Q: What does r2SCAN+rVV10 give for K2Ag2ZrS4 (C222, no. 21)?
A: The valence-band separation Ev1 − Ev2 is 0.20 eV.

Task: estimate the r²SCAN result for La2NCl2F (Ibam).
Answer: valence-band separation Ev1 − Ev2 0.04 eV

Q: What does r²SCAN give for CaY2HfO6 (R3, no. 146)?
A: The valence-band separation Ev1 − Ev2 is 0.01 eV.

Q: What does r²SCAN give for CaCuScSe3 (P21/m)?
A: The valence-band separation Ev1 − Ev2 is 0.27 eV.

Task: estimate the r²SCAN result for chalcopyrite AgGaS2.
Answer: valence-band separation Ev1 − Ev2 0.22 eV

Q: What does r2SCAN+rVV10 give for FrNa2AsS4 (I-42m, no. 121)?
A: The valence-band separation Ev1 − Ev2 is 0.00 eV.

Task: estimate the r²SCAN result for SrAl12O19 (P63mc, no. 186).
Answer: valence-band separation Ev1 − Ev2 0.00 eV

Q: What does r²SCAN give for Ba4SrO5 (I4/m, no. 87)?
A: The valence-band separation Ev1 − Ev2 is 0.06 eV.

Task: estimate the r²SCAN result for Sr2ThF8 (I4/mmm, no. 139).
Answer: valence-band separation Ev1 − Ev2 0.17 eV

Q: What does r2SCAN+rVV10 give for AgHgS (C2/m, no. 12)?
A: The valence-band separation Ev1 − Ev2 is 0.84 eV.

Task: estimate the r2SCAN+U result for Y2Ni2O7 (Fd-3m, no. 227).
Answer: valence-band separation Ev1 − Ev2 0.00 eV

Q: What does r2SCAN+rVV10 give for CaGe3Br8 (R-3m)?
A: The valence-band separation Ev1 − Ev2 is 0.01 eV.

Q: What does r2SCAN+rVV10 give for C4H8ClN3O (P21/c, no. 14)?
A: The valence-band separation Ev1 − Ev2 is 0.00 eV.

Q: What does r²SCAN give for CaPb2(BO3)2 (C2/m, no. 12)?
A: The valence-band separation Ev1 − Ev2 is 0.09 eV.

Task: estimate the r2SCAN+rVV10 result for RbNCl (P21/c, no. 14).
Answer: valence-band separation Ev1 − Ev2 0.00 eV

Q: What does r2SCAN+rVV10 give for C16H8F3NS3 (P-1, no. 2)?
A: The valence-band separation Ev1 − Ev2 is 0.00 eV.